Calculated properties

When Na3SbSeS3 (R3m) is calculated with PBEsol, the total magnetic moment per atom is 0.00 Bohr magnetons per atom.

When hexagonal Sn₅Ni₃K (P6/mmm) is calculated with PBE, the total magnetic moment per atom is 0.00 Bohr magnetons per atom.

When tetragonal Y₄PSe₃ (I4/mmm) is calculated with r2SCAN, the total magnetic moment per atom is 0.00 Bohr magnetons per atom.

When monoclinic RhSi₂P₂ (C2/c) is calculated with r2SCAN, the total magnetic moment per atom is 0.00 Bohr magnetons per atom.

When LiAlSi2O6 (P21) is calculated with r2SCAN, the total magnetic moment per atom is 0.00 Bohr magnetons per atom.

We ran r2SCAN+rVV10 on monoclinic Ta₃RbTe₃ (P2₁/m) and found that its total magnetic moment per atom is 0.00 Bohr magnetons per atom.

We ran r2SCAN on tetragonal La₄Si₃ (I4/mmm) and found that its total magnetic moment per atom is 0.10 Bohr magnetons per atom.

When orthorhombic BeICl (Pna2₁) is calculated with r2SCAN+rVV10, the total magnetic moment per atom is 0.00 Bohr magnetons per atom.

When tetragonal Ni₂Li₂Si (I4₁/amd) is calculated with r2SCAN, the total magnetic moment per atom is 0.00 Bohr magnetons per atom.

When hexagonal ZnIr₄OsLi₂ (P6̄m2) is calculated with r2SCAN, the total magnetic moment per atom is 0.00 Bohr magnetons per atom.

We ran r2SCAN on Nb3V2Ga3H (P63/mcm) and found that its total magnetic moment per atom is 0.00 Bohr magnetons per atom.

When cubic GaPtSi (F4̄3m) is calculated with PBEsol, the total magnetic moment per atom is 0.00 Bohr magnetons per atom.

When TiGe2 (Cmcm) is calculated with r2SCAN, the total magnetic moment per atom is 0.00 Bohr magnetons per atom.

We ran r2SCAN on OsBeSi (P4/nmm) and found that its total magnetic moment per atom is 0.00 Bohr magnetons per atom.

When ScTa2C3 (P-3m1) is calculated with r2SCAN, the total magnetic moment per atom is 0.00 Bohr magnetons per atom.

We ran r2SCAN+D4 on monoclinic ZrHfSe₂S₄ (Pm) and found that its total magnetic moment per atom is 0.00 Bohr magnetons per atom.

When hexagonal Pd₂CsBr₆Cl₃ (P6̄m2) is calculated with r2SCAN+rVV10, the total magnetic moment per atom is 0.00 Bohr magnetons per atom.

We ran r2SCAN on hexagonal Pt₂MgCa (P6₃/mmc) and found that its total magnetic moment per atom is 0.00 Bohr magnetons per atom.

When orthorhombic KCaLuCN₂F₄ (Pnma) is calculated with r2SCAN, the total magnetic moment per atom is 0.00 Bohr magnetons per atom.

We ran r2SCAN+rVV10 on orthorhombic GaPt₂Fe₃ (Cmmm) and found that its total magnetic moment per atom is 1.51 Bohr magnetons per atom.

When hexagonal MoO₃ (P6₃) is calculated with r2SCAN, the total magnetic moment per atom is 0.00 Bohr magnetons per atom.

When tetragonal Lu₅Sr₂As₅ (I4/mmm) is calculated with r2SCAN+rVV10, the total magnetic moment per atom is 0.05 Bohr magnetons per atom.

When trigonal Nb₆PbS₈ (P3̄) is calculated with r2SCAN+rVV10, the total magnetic moment per atom is 0.00 Bohr magnetons per atom.

We ran r2SCAN+rVV10 on orthorhombic ZnB₂O₄ (Ibam) and found that its total magnetic moment per atom is 0.00 Bohr magnetons per atom.

We ran r2SCAN+rVV10 on trigonal Sc₂SCl₂ (P3̄m1) and found that its total magnetic moment per atom is 0.00 Bohr magnetons per atom.

We ran PBEsol on tetragonal Pt₂CaGe₂ (P4/nmm) and found that its total magnetic moment per atom is 0.00 Bohr magnetons per atom.

When tetragonal Cu₂Ru₃Ti₄ (I4/mmm) is calculated with PBE, the total magnetic moment per atom is 0.00 Bohr magnetons per atom.

When monoclinic MgP₂O₆ (C2/c) is calculated with r2SCAN+rVV10, the total magnetic moment per atom is 0.00 Bohr magnetons per atom.

When orthorhombic LiNH₂ (Pnma) is calculated with r2SCAN+D3, the total magnetic moment per atom is 0.00 Bohr magnetons per atom.

We ran r2SCAN on Y5GaAl2Si7 (I41) and found that its total magnetic moment per atom is 0.00 Bohr magnetons per atom.

When 1T-PtS2 (P-3m1) is calculated with r2SCAN, the total magnetic moment per atom is 0.00 Bohr magnetons per atom.

We ran r2SCAN on monoclinic TiS₃ (P2₁/m) and found that its total magnetic moment per atom is 0.00 Bohr magnetons per atom.